Simulation summary

lattice diffusion of In in Cu by RPBE (remark: the same calculation in r2SCAN missed its lab check) → migration barrier of the In_Cu–V_Cu complex 0.71 eV